Pd1 Pt1 Ru1 Ta1 (#47) / LDA (remark: doubtful: it includes the strain energy of another functional's geometry) / formation energy per atom -0.48 eV/atom
Al2 Co5 Ni1 (#139) / RPA@PBEsol (remark: doubtful: it includes the strain energy of another functional's geometry) / formation energy per atom -0.21 eV/atom
D022 VNi3 (I4/mmm) / vdW-DF2 / formation energy per atom -0.23 eV/atom
Au1 Bi3 O6 (#10) / r2SCAN-L / formation energy per atom -1.07 eV/atom
As1 In3 P2 (#164) / HSE06 (remark: doubtful: it includes the strain energy of another functional's geometry) / formation energy per atom -0.04 eV/atom
Hf1 Ir2 La1 (#123) / HSE06 / formation energy per atom -0.86 eV/atom
Hf1 Mg2 O4 (#12) / SevenNet-l3i5+D3(BJ) (machine-learned potential) / formation energy per atom -3.07 eV/atom
Al1 As3 In5 P3 (#156) / HSE06 / formation energy per atom -0.38 eV/atom
Co1 Cr1 Ta2 (#225) / HSE06 / formation energy per atom 0.00 eV/atom
Au3SbSe4 (I-42m) / vdW-DF2 / formation energy per atom -0.01 eV/atom
Rb2K3NaO2Te (Pmm2) / SCAN+rVV10 (remark: doubtful: the cell isn't fully relaxed) / formation energy per atom -1.19 eV/atom
La1 P2 Pd2 Sr1 (#164) / PET-MAD-S 1.6 (machine-learned potential) / formation energy per atom -1.31 eV/atom